DFT results

Compound; Symmetry; Case; Theory; Remark; Result
β-gallium oxide; -; defect pair of a Hf dopant on a Ga site and a N dopant on an O site; PBE0; -; "transition level above valence band (+3/+2) 1.31 eV; transition level above valence band (+2/+1) 1.72 eV; transition level above valence band (+1/0) 2.09 eV"
wurtzite boron phosphide; -; B-on-P antisite, in the growth regime where the defect forms most readily; r²SCAN with HSE06 band edges; further charges may be stable; "formation energy with Fermi level at valence band top (charge -1) 3.26 eV; formation energy with Fermi level at valence band top (charge -2) 4.31 eV"
SiTe (silicon monotelluride); Cmc2₁, no. 36; -; r²SCAN+rVV10; -; "layer thickness between outermost nuclei 4.43 Å; layer spacing in the crystal 7.34 Å; shortest contact between layers 4.05 Å"
3C-SiC; F-43m; Ge on Si's site; HSE06; -; net spin moment (charge 0) 0 μB
LaSb5O12; R-3m; O vacancy, site 18h at 0.13 0.87 0.72; DD-RSH-CAM; further charges may be stable; "transition level above valence band (+2/0) 2.50 eV; transition level below conduction band (+2/0) 3.29 eV; transition level above valence band (0/-1) 4.72 eV; transition level below conduction band (0/-1) 1.07 eV; transition level above valence band (-1/-2) 5.45 eV; transition level below conduction band (-1/-2) 0.34 eV"
copper niobium oxide CuNbO₃; P2₁/c, no. 14; interstitial Nb; HSE06; -; "transition level above valence band (+5/+3) 1.31 eV; transition level below conduction band (+5/+3) 0.51 eV; transition level above valence band (+3/+1) 1.54 eV; transition level below conduction band (+3/+1) 0.28 eV"
GeSb₂Te₄ (GST124); R3m, no. 160; Pm dopant on a Sb site, Wyckoff site 3a, (x, y, z) = (0, 0, 0.48), atomic chemical potentials minimizing the defect formation energy; r²SCAN+rVV10 with HSE06 band edges; -; formation energy with Fermi level at valence band top (charge 0) 0.56 eV
CuAu-type InGaP₂; -; P-on-In antisite; r²SCAN with HSE06 band edges; -; emission width at 300 K (hole capture at charge +1) 0.31 eV